First-principles data

Q: What does PET-OMAD-S (machine-learned potential) give for ordered Sn₀.₁₈₇₅Ge₀.₅₆₂₅Si₀.₂₅ [P3m1, trigonal]?
A: The shear modulus (Hill average) is 33.08 GPa, the Young's modulus (Hill average) is 84.20 GPa, the elastic constant C11 is 107.3 GPa, the elastic constant C12 is 41.17 GPa, the elastic constant C13 is 32.84 GPa and the elastic constant C33 is 127.3 GPa.

Q: What does PET-OMat-S (machine-learned potential) give for NiIrPd₂Si₈ [P2/m, monoclinic] (remark: doubtful: it relaxed to a cell whose proportions differ from the given one's by over 8%)?
A: The shear modulus (Hill average) is 28.57 GPa, the Young's modulus (Hill average) is 80.16 GPa, the highest zone-centre vibration of the computed cell is 390.6 cm⁻¹, the Poisson's ratio (Hill average) is 0.403, the longitudinal speed of sound in a polycrystal is 5.320 km/s and the transverse speed of sound in a polycrystal is 2.145 km/s.

Task: estimate the SevenNet-l3i5+D3(BJ) (machine-learned potential) result for GdY2N3 [P-3m1].
Answer: shear modulus (Hill average) 105.4 GPa, Young's modulus (Hill average) 259.8 GPa, elastic constant C11 302.8 GPa, elastic constant C12 91.34 GPa, elastic constant C13 90.82 GPa and elastic constant C33 305.3 GPa

Q: What does PET-OMAD-S+D3(BJ) (machine-learned potential) give for BiSbSe₂I₂ [Pmc2₁, orthorhombic]?
A: The shear modulus (Hill average) is 15.58 GPa, the Young's modulus (Hill average) is 40.04 GPa and the Poisson's ratio (Hill average) is 0.285.

Task: estimate the MACE-MPA-0 (machine-learned potential) result for In₂GaScO₆ [R3, rhombohedral].
Answer: shear modulus (Hill average) 67.24 GPa, Young's modulus (Hill average) 176.8 GPa, elastic constant C11 272.6 GPa, elastic constant C12 133.3 GPa, elastic constant C13 101.9 GPa and elastic constant C33 226.0 GPa

Task: estimate the PBE result for Pt₂TiZrSi₂ [Pmn2₁, orthorhombic] (remark: doubtful).
Answer: shear modulus (Hill average) 98.85 GPa, Young's modulus (Hill average) 251.9 GPa, Poisson's ratio (Hill average) 0.274, longitudinal speed of sound in a polycrystal 5.564 km/s, transverse speed of sound in a polycrystal 3.104 km/s and elastic Debye temperature 410.1 K

Task: estimate the r2SCAN result for SnSiGe2 [P-4m2].
Answer: shear modulus (Hill average) 47.11 GPa, Young's modulus (Hill average) 114.7 GPa, energy of mixing from SiGe and SnGe in the F-43m structure 49.92 meV/atom, Poisson's ratio (Hill average) 0.217, longitudinal speed of sound in a polycrystal 5.160 km/s and transverse speed of sound in a polycrystal 3.101 km/s

Q: What does PET-OMat-S (machine-learned potential) give for Ga₂In₃P₂As₃ [R3m, rhombohedral]?
A: The shear modulus (Hill average) is 29.65 GPa, the Young's modulus (Hill average) is 75.34 GPa, the elastic constant C11 is 97.37 GPa, the elastic constant C12 is 34.84 GPa, the elastic constant C13 is 29.26 GPa and the elastic constant C33 is 111.7 GPa.

Q: What does SevenNet-l3i5 (machine-learned potential) give for MgZnCdO3 [Cm]?
A: The shear modulus (Hill average) is 34.15 GPa, the Young's modulus (Hill average) is 92.94 GPa, the highest zone-centre vibration of the computed cell is 559.1 cm⁻¹ and the energy of mixing from MgZn2O3 and MgCd2O3 in the Cm structure is -1.982 meV/atom.

Q: What does EAM (force field) give for W₆Ta [C2/m, monoclinic]?
A: The shear modulus (Hill average) is 141.8 GPa and the Young's modulus (Hill average) is 365.6 GPa.

Task: estimate the PET-OMat-S (machine-learned potential) result for Al₃Ga₄As₆Sb [I-4m2, tetragonal].
Answer: shear modulus (Hill average) 36.14 GPa, Young's modulus (Hill average) 90.14 GPa, elastic constant C11 113.6 GPa, elastic constant C12 21.92 GPa, elastic constant C13 42.58 GPa and elastic constant C33 93.01 GPa

Task: estimate the EAM (force field) result for L12 AgCu₃ [Pm-3m, cubic].
Answer: shear modulus (Hill average) 48.94 GPa, Young's modulus (Hill average) 132.0 GPa, energy of mixing from Ag and Cu in the Fm-3m structure 95.55 meV/atom, Poisson's ratio (Hill average) 0.349, longitudinal speed of sound in a polycrystal 4.752 km/s and transverse speed of sound in a polycrystal 2.289 km/s